DFT results

Compound & Symmetry & Functional & Result \\
\hline
HfNbNi$_{6}$ & P$\bar{6}$m2 & DFT-r2SCAN & density of states at the Fermi level 0.52 per eV per atom \\
C$_{10}$H$_{15}$NO & P2$_{1}$ & r2SCAN+rVV10 & shear modulus 6.3 GPa; Young's modulus 16.2 GPa; Poisson's ratio σ 0.29; crystal density 1.28 g/cm^3; bulk modulus 11.4 GPa; universal elastic anisotropy index 3.6 \\